{"formula": "second transition state in the aqueous cleavage of the Si-C bond of Si(OH)2-CH2 in the ring Si(OH)2CH2(SiH2CH2) (a cluster model of SiC or SiCO) by HF2⁻", "case": "3 further explicit waters, etchant at 1 mol/L, associative path; at this point: Si-C breaks and 2 H transfers", "xc": "ωB97M-V/SMD//B3LYP-D4", "Wiberg bond index (WBI) for the Si-C bond to the departing group": 0.24, "IAO atomic charge at the Si centre [e]": 1.80, "IAO atomic charge on the departing C atom [e]": -1.23}
{"formula": "the first transition state in the aqueous cleavage of the Si-C bond of SiH-CH2 at a corner of the cage Si4(CH2)6, whose other corners bear H (a cluster model of SiC) by HF", "case": "3 further explicit waters, etchant at 1 mol/L, direct path with no adduct; at this point: 2 H transfers", "xc": "ωB97M-V/SMD//B3LYP-D4", "Wiberg bond index (WBI) for the Si-C bond to the departing group": 0.64, "IAO atomic charge at the Si centre [e]": 1.24, "IAO atomic charge on the departing C atom [e]": -1.07}
{"formula": "second transition state in the aqueous cleavage of the Si-C bond of SiF3-CH2SiH3 (a cluster model of SiC or SiCO) by HF with H3O⁺", "case": "3 further explicit waters, etchant at 1 mol/L, its parts already together, associative path; at this point: Si-C breaks and H transfer", "xc": "ωB97M-V/SMD//B3LYP-D4", "Wiberg bond index (WBI) for the Si-C bond to the departing group": 0.58, "IAO atomic charge at the Si centre [e]": 2.00, "IAO atomic charge on the departing C atom [e]": -1.12}
{"formula": "transition state in the aqueous cleavage of the Si-C bond of Si(OH)3-CH3 (a cluster model of a low-k organosilicate) by water", "case": "1 further explicit water, in pure water, direct path with no adduct; at this point: Si-O forms, Si-C breaks and H transfer", "xc": "ωB97M-V/SMD//B3LYP-D4", "Wiberg bond index (WBI) for the Si-C bond to the departing group": 0.37, "IAO atomic charge at the Si centre [e]": 1.87, "IAO atomic charge on the departing C atom [e]": -0.96, "forming-bond Si–O Wiberg index": 0.52}
{"formula": "intermediate in the aqueous cleavage of the Si-C bond of SiF3-C6H5 (a cluster model of a low-k film, as made or after a plasma) by water", "case": "3 further explicit waters, in pure water, associative path; at this point: adduct", "xc": "ωB97M-V/SMD//B3LYP-D4", "Wiberg bond index (WBI) for the Si-C bond to the departing group": 0.73, "IAO atomic charge at the Si centre [e]": 1.95, "IAO atomic charge on the departing C atom [e]": -0.45, "bond order (Wiberg) of the new Si–O linkage": 0.39}
{"formula": "intermediate in the aqueous cleavage of the Si-C bond of Si(OH)3-CH2Si(OH)3 (a cluster model of SiC or SiCO) by HF", "case": "3 further explicit waters, etchant at 1 mol/L, associative path; at this point: adduct", "xc": "ωB97M-V/SMD//B3LYP-D4", "Wiberg bond index (WBI) for the Si-C bond to the departing group": 0.71, "IAO atomic charge at the Si centre [e]": 1.83, "IAO atomic charge on the departing C atom [e]": -1.19, "bond order (Wiberg) of the new Si–F linkage": 0.42}
{"formula": "first intermediate in the aqueous cleavage of the Si-C bond of SiF3-CH=CH2 (a cluster model of a low-k film, as made or after a plasma) by OH⁻", "case": "3 further explicit waters, etchant at 1 mol/L, associative path; at this point: adduct", "xc": "ωB97M-V/SMD//B3LYP-D4", "Wiberg bond index (WBI) for the Si-C bond to the departing group": 0.75, "IAO atomic charge at the Si centre [e]": 1.89, "IAO atomic charge on the departing C atom [e]": -0.61, "bond order (Wiberg) of the new Si–O linkage": 0.68}
{"formula": "the intermediate in the aqueous oxidation of the Si-C bond of Si(OH)2F-CH3 (a cluster model of a low-k organosilicate) by peracetic acid", "case": "3 further explicit waters, etchant at 1 mol/L, multistep oxidation; at this point: adduct", "xc": "ωB97M-V/SMD//B3LYP-D4", "Wiberg bond index (WBI) for the Si-C bond to the departing group": 0.77, "IAO atomic charge at the Si centre [e]": 1.83, "IAO atomic charge on the departing C atom [e]": -0.93}
{"formula": "the intermediate in the aqueous cleavage of the Si-C bond of SiH-CH2 at a corner of the cage Si4(CH2)6, whose other corners bear H (a cluster model of SiC) by water", "case": "3 further explicit waters, in pure water, associative path; at this point: adduct", "xc": "ωB97M-V/SMD//B3LYP-D4", "Wiberg bond index (WBI) for the Si-C bond to the departing group": 0.76, "IAO atomic charge at the Si centre [e]": 1.29, "IAO atomic charge on the departing C atom [e]": -1.08, "bond order (Wiberg) of the new Si–O linkage": 0.55}